First-principles data

zinc-blende SiGe, V_{Si}-B_{Si} pair, an ordered alloy, charge -1, spin 1, about Cs symmetry, nucleus: Si with 4 Ge at 2.40 to 2.41 Å, 6.19 Å from the atom with the most spin, mean of 2 alike by DD-PBE0 on HSE06 geometries (remark: the isotropic part lacks core polarization) → Fermi-contact hyperfine coupling a for silicon-29 -5.37 MHz, ²⁹Si anisotropic hyperfine parameter b (with A∥ = a + 2b) -1.16 MHz
gaseous CuF(NH2), name: amidofluorocopper by B2GP-PLYP-D3(BJ)//ωB97X-D3(BJ) (remark: not checked against measurements; a ground state's spin is unsure) → adiabatic ionization energy 9.59 eV